An Al atom occupying a Zr lattice site adjacent to a C atom occupying an O lattice site in m-ZrO2 (charge +1, on the O site with 3 Zr at 2.05 to 2.16 Å) was studied in r²SCAN, where its Bader charge of O (one atom 5.3 Å from the defect's centre) equals -1.34 e. An O atom (bonded to C and Ti, and to 2 Mo of the surface) of intact adsorbed Ti(OiPr)4 on clean Mo(110) (coverage 0.65 per nm²) was studied in r²SCAN on r²SCAN+rVV10 geometries, where its Bader charge of O (ground state) equals -1.23 e, its Bader charge of O (with the core hole, counting its charge) equals -0.78 e and its adsorbate's gain of Bader electrons with the core hole (which overstates the charge transfer) equals 0.58.